NiY2BaO5 (Immm)
functional: r2SCAN+U+rVV10
maximum atomic magnetic moment μ_max: 1.60 μ_B
net magnetization: 0.00 T
energy gain of the FM state over the most stable alternative spin configuration: -59 meV per magnetic atom

MgIn2S4 (Imma)
functional: r2SCAN+rVV10
magnetic moment per atom: 0.00 Bohr magnetons per atom

Gd3Rb2AsS4 (R3m)
functional: DFT-PBE
mass per unit volume: 5.01 g cm⁻³
ΔE vs. competing phases: 28 meV per atom
cohesive energy (E_coh): 4.55 eV per atom

UThCs2O6 (Fm-3m)
functional: DFT-HSE06
calculated minimum vertical gap between the valence and conduction bands: 3.65 eV